DFT results

Formula	Symmetry	Case	Functional	Remark	Result
layered hexagonal (held flat) AlN with Mg on 8.33% of the cation sites and Zr on 8.33% of the cation sites	-	clamped to the wurtzite phase's (0001) plane at 0% biaxial strain, one quasi-random Al40Mg4Zr4N48 cell	r2SCAN+rVV10	-	mean atomic charge of Al from Bader analysis 2.52 e; mean atomic charge of Mg from Bader analysis 1.70 e; mean atomic charge of Zr from Bader analysis 2.29 e; mean atomic charge of N from Bader analysis -2.43 e
2H-molybdenum disulfide	P6<sub>3</sub>/mmc	Ti<sub>Mo</sub>–O<sub>S</sub> complex, 2H polytype, at the measured lattice, charge -2, Cs symmetry	RPBE	-	d(O–Ti) at the defect 2.041 Å
complex of an O vacancy and 2 substitutional Al (replacing 2 neighboring Hf) close to the amorphous HfO<sub>2</sub>/amorphous SiO<sub>2</sub> interface	-	1.2 Å into the amorphous HfO2 from interface 1	HSE06	one site in one model; the glass itself may hold the carrier; a nearby site is lower; a lower state of another sort isn't counted; includes a wider rearrangement of the stack; this method missed its lab check	(0/-2) charge transition level above the a-HfO<sub>2</sub> VBM 5.40 eV
amorphous Ga-Zn oxide (Ga:Zn = 1:2)	-	O atom (neighbours Zn at 1.86 Å (which has 2 O), Zn at 1.90 Å (4 O), Zn at 2.05 Å (4 O), Zn at 2.10 Å (4 O); 2.67 Å from the defect) at an O vacancy (charge 0; the missing O was bonded to 1 Ga and 3 Zn; nearest metals Zn at 1.4 Å, Ga at 1.7 Å, Zn at 2.5 Å, Zn at 2.7 Å and Zn at 2.8 Å), 1 eV broadening, energy scale calibrated to ZnO's measured peak	r2SCAN with a full core hole	not checked against measurements; a learned potential made the glass	X-ray absorption cross-section σ at O K-edge peak 1 of 2 1.03 Mb; X-ray absorption cross-section σ at the 2nd of 2 O K-edge peaks 0.95 Mb
one Cr adatom at the A step of Pd(111), the step with a square microfacet	-	-	RPBE	the same calculation in r2SCAN+rVV10 missed its lab check on barriers; the slab's magnetism may be an artefact	hopping activation energy on the upper side of the step, on the terrace 0.071 eV; step-edge diffusion barrier (hopping along the step's foot) 0.443 eV; activation energy for hopping down over the step edge, starting at the upper edge 0.523 eV; Schwoebel barrier for hopping over the step edge (descent saddle less terrace saddle) 0.494 eV; interlayer diffusion barrier by the exchange (push-out) mechanism, from the upper step edge 0.161 eV; excess energy of the exchange-descent transition state over the terrace-diffusion transition state 0.131 eV
the reaction CH3CH(CH3)OH* → CH3C(CH3)OH* + H* on Rh(111) precovered with 1.9 (Cp) per nm²	-	1.57 nm² cell	rev-vdW-DF2	-	C–H distance in the transition state, breaking bond 1.57 Å; imaginary frequency of the transition state (magnitude, rigid slab) 872 cm^-1; net Bader charge of the adsorbate at the transition state -0.03 e; zero-point vibrational energy correction to the forward reaction barrier -0.19 eV
amorphous In-Zn-O with In:Zn = 1:5	-	Zn atom (bonded to 4 O; 2.58 Å from the defect) at interstitial H (charge +1; as a hydroxyl; nearest metals Zn at 2.3 Å, Zn at 2.4 Å, Zn at 2.6 Å, Zn at 2.7 Å and Zn at 2.8 Å)	LAK on r2SCAN geometries	such values missed their lab check; a learned potential made the glass; includes a lasting rearrangement of the glass	⁶⁷Zn C_Q 18.9 MHz
tetragonal titanium dioxide	P4<sub>2</sub>/mnm	rutile-type structure, in tension along [110], other stresses relaxed	r2SCAN	past the first instability in r2SCAN	lateral strain in the [001] direction at 13.8% elongation -2.8 %; lateral strain in the [001] direction at 15% elongation -2.9 %; lateral strain in the [001] direction at 17.5% elongation -3.1 %; lateral strain in the [001] direction at 20% elongation -3.2 %
reaction Ti(CH3)Cl3* → Ti(CH3)Cl2* + Cl* on Al-terminated γ-TiAl(110) precovered with 8.8 H per nm²	-	1.37 nm² cell	r2SCAN+rVV10//rev-vdW-DF2	the same calculation in rev-vdW-DF2 missed its lab check on clean surfaces' barriers; the energy of spin polarization is rev-vdW-DF2's; the slab's lower magnetic state isn't used	energy barrier for the surface reaction from the adsorbed initial state 0.67 eV; apparent activation barrier, referenced to the gas-phase reactant -1.87 eV; E<sub>TS</sub>(covered) − E<sub>TS</sub>(clean), both relative to the gas phase 0.03 eV
monoclinic gallium oxide	-	Si<sub>Ga</sub>–Fe<sub>Ga</sub> complex, in its lowest form at each charge	HSE06	the pair may not be bound; its two charges lie on unlike sites or axes; not checked against measurements	(2+/1+) charge transition level above the VBM 0.40 eV; pressure coefficient of the (+2/+1) transition level relative to the valence band maximum 16 meV/GPa; shift per unit pressure of the (+2/+1) trap depth measured from the conduction band edge, E<sub>C</sub> − E<sub>T</sub> 31 meV/GPa
amorphous In-Ga-Zn oxide (In:Ga:Zn = 2:1:3)	-	O atom (neighbours Ga at 1.81 Å (which has 4 O), Zn at 2.03 Å (4 O), In at 2.07 Å (5 O)), defect-free, quenched sample 7, 1 eV broadening, energy scale calibrated to ZnO's measured peak	r2SCAN with half a core hole	not checked against measurements; a learned potential made the glass	X-ray absorption cross-section σ at O K-edge peak 1 of 2 1.09 Mb; X-ray absorption cross-section σ at the 2nd of 2 O K-edge peaks 0.95 Mb
α-In<sub>2</sub>Se<sub>3</sub>-type monolayer of AlGaSeTe<sub>2</sub> with Te-Al-Se-Ga-Te stacking from the bottom	-	the polar form is the one with its fourfold metal below, in the reversed form with its fourfold metal above, on the polar form's lattice	LDA	not checked against measurements; the polar form is unstable	voltage of the top-side vacuum with respect to the bottom-side vacuum 1.373 V
the reaction MoO2(acac)2* → MoO(acac)2* + O* on Mo(321) precovered with 5.4 CH3 per nm²	-	1.67 nm² cell, acac: acetylacetonate	harmonic transition-state theory on RPBE//rev-vdW-DF2	the layer rearranges into a higher form than its reference, and a lower one may exist; the barrier may be far too high, as the path may not begin at the reactant's lowest pose; the search may have missed a lower arrangement of the layer; may be too fast, as any rise to the separated fragments isn't counted	log10 of the forward rate constant in s⁻¹ at 200 °C 3.6; log10 of the forward rate constant in s⁻¹ at 300 °C 5.4; log10 of the forward rate constant in s⁻¹ at 400 °C 6.6
α-cristobalite SiO2(101) with 4.9 single silanols per nm²	-	loss peak (mostly the O-H stretch of weakly hydrogen-bonded OH bonded to Si) in the infrared difference spectrum (after less before, reacting groups only, field normal to the surface, 20 cm-1 line width) of the step O-Ru(EtCp)* + N2H4 → O-Ru(NHNH2)* + EtCpH (earlier: Ru(EtCp)(dmpd) binds at O-H and loses dmpd as Hdmpd; dmpd = 2,4-dimethylpentadienyl), 1.6 nm² cell	r2SCAN+rVV10	not checked against measurements; the product may have lower forms	magnitude of the negative IR difference peak per cell, as the intensity of one line of equal height 10 km/mol
In-Ga-Zn oxide (amorphous, 2:1:2 metal atomic ratio)	-	Ga atom (bonded to 4 O; 3.55 Å from the defect) at an O vacancy (charge +2; the missing O was bonded to 2 In and 1 Zn; nearest metals In at 2.2 Å, In at 2.3 Å, Zn at 2.5 Å, Zn at 2.9 Å and Ga at 3.5 Å)	HSE06 on r2SCAN geometries	such values missed their lab check; a learned potential made the glass	nuclear quadrupole coupling constant C_Q of ⁷¹Ga -19.8 MHz
2H-tungsten diselenide	-	v<sub>Se</sub>–Re<sub>W</sub> complex, 2H polytype, at the measured lattice, charge +1	r2SCAN	such values missed their lab check, which had only other elements	initial-state Se 3d BE shift vs. the perfect crystal (avg. of 2 atoms, 4.1 Å from defect center) 0.35 eV; initial-state chemical shift of the selenium 3d binding energy for one atom 4.2 Å from the centre of the defect, referenced to the perfect lattice 0.49 eV; initial-state W 4f BE shift vs. the perfect crystal (avg. of 2 atoms, 4.2 Å from defect center) 0.40 eV
amorphous Ga-Zn oxide (Ga:Zn = 1:1)	-	Zn atom (bonded to 5 O; to 6 O without the defect; 3.68 Å from the defect) at interstitial H (charge -1; as H on metal; nearest metals Zn at 1.7 Å, Zn at 1.7 Å, Ga at 2.6 Å, Ga at 3.0 Å and Zn at 3.4 Å)	LAK on r2SCAN geometries	such values missed their lab check; a learned potential made the glass; the structure isn't a minimum in HSE06; usually not the lowest form at this charge	⁶⁷Zn C_Q -31.7 MHz
hexagonal GaN (P63mc) in which B substitutes for 1.39% of the Ga (dopant concentration 6.1×10²⁰ cm⁻³)	-	periodic array of neutral dopants, at the undoped r2SCAN lattice, no spin-orbit coupling	TASK on r2SCAN geometries	not checked against measurements	CB velocity ratio (doped/undoped, corrected for zone folding, at the E<sub>F</sub> expected for 1 e⁻ per dopant) 0.99; spectral weight of the unfolded conduction band at the level corresponding to one electron per dopant 99 %; B character of the conduction band at the Fermi level corresponding to one electron per dopant 0.3 %; percentage contribution of the replaced atom to the undoped conduction band, at the level it would fill to if each dopant gave one electron 0.5 %
reaction HfCpCl2* → HfCpCl* + Cl* on Si-terminated HfSi(210) (axes b < c < a)	-	-	harmonic transition-state theory on optB88-vdW//rev-vdW-DF2	the same calculation in rev-vdW-DF2 missed its lab check on barriers; a lower minimum than the products' lies just after the saddle	log10(k<sub>rev</sub>/s⁻¹) at 300 °C, per site at unit coverages 10.4
interstitial Ni in amorphous HfSiO<sub>4</sub>	-	charge -1, mean over cells' lowest sites	r2SCAN	this method missed its lab check; a learned potential made the glass	shortest interatomic distance from Ni 1.96 Å
gas-phase reaction between TaI<sub>5</sub> and SiHCl yielding the insertion product Ta(SiHClI)I<sub>4</sub>	-	-	ωB97M-V//ωB97X-D3(BJ)	this method missed its lab check on transition metals' reaction enthalpies; the bond is only partly broken in the product	enthalpy of reaction at 298 K -188.3 kJ mol⁻¹; Gibbs free energy of reaction at 100 °C and 1 bar -123.4 kJ mol⁻¹; Gibbs free energy of reaction at 200 °C and 1 bar -105.4 kJ mol⁻¹; Gibbs free energy of reaction at 300 °C and 1 bar -87.5 kJ mol⁻¹; Gibbs free energy of reaction at 400 °C and 1 bar -69.7 kJ mol⁻¹
amorphous In-Zn-O with In:Zn = 1:1	-	Zn atom (neighbours O at 2.01, 2.03 and 2.07 Å; H at 1.73 Å; nearest metal Zn at 3.06 Å; 1.73 Å from the defect) at an O vacancy holding one H (charge -1; as H on metal; the missing O was bonded to 1 In and 2 Zn; nearest metals Zn at 1.7 Å, In at 1.9 Å, Zn at 2.0 Å, Zn at 3.1 Å and Zn at 3.4 Å)	LAK ΔSCF on r2SCAN geometries	not checked against measurements; a learned potential made the glass; it may ionize in a larger cell; metals trap two of the electrons, and in HSE06 such forms are almost never as stable as charge +1; without the cell's charged background, about 0.2 eV higher per unit of positive charge	Zn 2p BE shift vs. mean Zn BE of the defect-free film 0.25 eV
Cl-covered ZrN(100) at a coverage of 9.5 Cl atoms/nm², starting from the clean surface	-	reaction 1/2 Cl2(g) → Cl(surface), 0.84 nm² cell	rev-vdW-DF2//r2SCAN+rVV10	not checked against measurements	ΔE<sub>r</sub> averaged over coverage from 0 to this value -2.62 eV; average ΔE of reaction over the coverage range from 7.2 per nm² to the present coverage -2.24 eV
Ru	P63/mmc	in shear on (11-22) along [-1-123], other stresses relaxed	r2SCAN	not checked against measurements; in r2SCAN an instability sets in before the peak	engineering shear strain γ at the ideal shear strength 15.1 %